Ru (P63/mmc), interstitial N at the coherent twin boundary on (10-11) by RPBE on r2SCAN geometries (remark: not checked against measurements) → segregation energy (on the lowest site in the fault, negative if bound) -0.598 eV